Calculated properties

## PrH2(111) [Fm-3m] on an AgCl(111) [Fm-3m] substrate
r2SCAN+rVV10 results
shortest distance across the interface: 1.85 Å
interface dipole barrier: -1.47 eV

## I41md NbAs(103) on Ia-3 Gd2O3(110)
r2SCAN+rVV10 results
shortest distance across the interface: 1.96 Å
interface dipole barrier: 2.46 eV

## MgAg(110) [Pm-3m] on a GdVO4(100) [I41/amd] substrate
r2SCAN+rVV10 results
shortest distance across the interface: 1.98 Å
interface dipole barrier: -0.35 eV

## Ta2Si(112) [I4/mcm] on a C(111) [Fd-3m] substrate
r2SCAN+rVV10 results
shortest distance across the interface: 1.99 Å

## LaB6(111) [Pm-3m] on a ZrS2(0001) [P-3m1] substrate
r2SCAN+rVV10 results
shortest distance across the interface: 2.74 Å
interface dipole barrier: -1.40 eV

## AuSn(10-10) [P63/mmc] on a Pb2O3(10-1) [P21/c] substrate
r2SCAN+rVV10 results
shortest distance across the interface: 2.03 Å
interface dipole barrier: -0.39 eV

## Fd-3m TiW(110) [bcc (110)] on Cmc21 BaZnF4(110)
r2SCAN+rVV10 results
shortest distance across the interface: 1.92 Å
interface dipole barrier: 1.09 eV

## P21/c Pd7Se2(100) on P63/mmc Li3P(0001)
r2SCAN+rVV10 results
shortest distance across the interface: 2.27 Å
interface dipole barrier: 2.36 eV